First-principles data

compound & case & method & d$_{NN}$(Sn–Ge) at q = +4 [Å] & distance of the Sn atom from the lattice site, charge +4 [Å] & d$_{NN}$(Sn–Ge) at q = +2 [Å] & distance of the Sn atom from the lattice site, charge +2 [Å] \\
\hline
alpha-germanium(II) selenide & Sn$_\text{Se}$ & r2SCAN+rVV10 & 2.68 & 1.86 & 2.66 & 0.88 \\